HfCrN in #129, uniaxial strain ε = +1% along [001] by r²SCAN -> DOS within ~0.2 eV of EF 0.471 states/eV per atom, ΔE vs. the undeformed cell 1.132 meV per atom, σ (uniaxial, tension positive) 3.562 GPa
C1b MnPtSn by LDA -> net magnetic moment μ 1.15 μB per atom [experimental value: saturation moment per atom 1.17 μB (ground state)]